r2SCAN predicts that La2NCl in R-3m has a calculated band gap E_g of 0.0 eV.

HSE06 predicts that CaSrSi in Pnma has a calculated band gap E_g of 0.8 eV.

r2SCAN predicts that InS (indium monosulfide) in I4/mmm has a calculated band gap E_g of 0.3 eV. When InS (β, orthorhombic, Pnnm) is measured, the band gap is 2.07 eV (indirect).

HSE06 gives Ba3SnO5 in P4/ncc a calculated band gap E_g of 3.4 eV.